Crystal; Space group; System; Method; Remark; Substitutional energy [eV]
monoclinic BaI2O6; #15; barium-site cesium, 1 in 4; MS0; doubtful: it includes the strain energy of another functional's geometry; 5.83
Mg2AuAg; Fm-3m; Li substituting for Mg, 1 in 16; r²SCAN; -; 0.08
tetragonal Ti5Ni3; #123; titanium-site manganese (14-fold site), 1 in 20; r²SCAN+rVV10; -; 0.95
rhombohedral Y3Zr3TaN8; #166; zirconium-site lead, 1 in 12; SG4; doubtful: it includes the strain energy of another functional's geometry; 6.91
monoclinic Sr2ZnO3; #15; zinc-site aluminum, 1 in 4; HSE06; -; -1.73
rhombohedral Cd7S6Se; #160; sulfur-site tellurium (site 2 of 6), 1 in 18; PET-OMAD-S (machine-learned potential); -; 0.71
TiO; P-62m; Nb substituting for Ti (3-fold site), 1 in 18; r²SCAN; -; 1.73
monoclinic Ca4O3F2; #12; oxygen-site nitrogen (6-fold site), 1 in 9; r²SCAN+D3(BJ)-ATM; -; 5.57
trigonal HgZn5Se3Te3; #156; selenium-site phosphorus (site 2 of 3), 1 in 12; r²SCAN+rVV10+SOC; doubtful: it includes the strain energy of another functional's geometry; 1.78
monoclinic Hf4Zr3N8; #12; zirconium-site molybdenum (site 2 of 2), 1 in 6; PET-MAD-S 1.6 (machine-learned potential); -; 3.04
rock-salt indium arsenide; #225; indium-site lithium, 1 in 16; SevenNet-0 (machine-learned potential); -; -0.54
tetragonal BaPd4BiP2; #123; bismuth-site lead, 1 in 4; PBEsol; -; 0.02
IrCuAl2; Cmme; Ga substituting for Al (14-fold site), 1 in 24; PET-OMAD-S (machine-learned potential); -; 0.67
monoclinic Al8PAs3Sb4; #6; aluminum-site indium (site 7 of 8), 1 in 16; PBEsol; -; 0.42
trigonal Ca2Bi2Se5; #164; bismuth-site cadmium, 1 in 8; SevenNet-0+D3(BJ) (machine-learned potential); -; 0.17
orthorhombic Hf2SnGeO8; #35; tin-site gallium, 1 in 4; r²SCAN+SOC; -; 1.57
orthorhombic In4NAs3; #38; arsenic-site germanium (site 1 of 2), 1 in 12; WC; doubtful: it includes the strain energy of another functional's geometry; 1.05
enargite-type copper thiophosphate; -; copper-site tin (site 1 of 2), 1 in 12; r²SCAN; -; 2.30
rhombohedral ScIn2AlN4; #160; aluminum-site lead, 1 in 4; r²SCAN+rVV10; -; 5.94
tetragonal Ni5GaAs; #123; arsenic-site silicon, 1 in 4; GAM; -; -1.17
C11b Ti2Pd; -; palladium-site bismuth, 1 in 9; HSE06; doubtful; 1.60
Zr3AlS; Cmcm; Pb substituting for Zr (15-fold site), 1 in 18; r²SCAN; -; 2.19
hcp iron; -; zinc on a lattice site, 1 in 36; PET-OMat-S (machine-learned potential); -; 0.72
hexagonal Sc3GaO; #194; gallium-site aluminum, 1 in 6; OFR2; doubtful: it includes the strain energy of another functional's geometry; 0.29
orthorhombic In3Ga5As8; #42; arsenic-site germanium (next to 4 Ga), 1 in 16; HSE06; doubtful: it includes the strain energy of another functional's geometry; 1.60
tetragonal cobalt distannide; #140; cobalt-site palladium, 1 in 8; PET-OMat-S (machine-learned potential); -; -0.82
Sn3PtS3Se5; P3m1; Bi substituting for Pt, 1 in 4; PET-OMat-S (machine-learned potential); doubtful: it includes the strain energy of another functional's geometry; 0.96
wolframite-type InVO4; P2/c; Ca substituting for In, 1 in 4; rSCAN; doubtful: it includes the strain energy of another functional's geometry; -1.44
tetragonal MnZnGa2; #123; zinc-site aluminum, 1 in 8; r²SCAN+rVV10; doubtful; 0.00
triclinic HfTa2Pt2S10; #2; sulfur-site arsenic (next to 1 Hf and 2 Ta), 1 in 20; optPBE-vdW; doubtful: it includes the strain energy of another functional's geometry; 1.80
trigonal ZrTi2SnS8; #156; sulfur-site arsenic (site 2 of 8), 1 in 24; rVV10; -; 2.76
monoclinic In2Ga5Sb7; #8; antimony-site arsenic (site 3 of 7), 1 in 21; TM; doubtful: it includes the strain energy of another functional's geometry; -0.42